DFT results

With EAM (force field), we obtain for Co2PtPd [P4/mmm] a bulk elastic modulus of 208 GPa.
Calculations on an orthorhombic LaScC(010) slab [Pmmn] (13.7 Å thick layer) with r²SCAN yield an average DOS within approximately ±0.2 eV of the Fermi level of 0.768 states/eV per atom.